Calculated properties

formula; space group; case; functional; ΔEf [eV]
NbPt5Cu2; C2/m; neutral Pt-on-Cu antisite defect, relative to the pure elements, supercell of 32 atoms; r2SCAN; 0.52
Sr3Mg2; P4/mmm; neutral Sr vacancy defect (site 1 of 4), Mg-rich limit, 40-atom supercell; SevenNet-0 (machine-learned potential); 0.94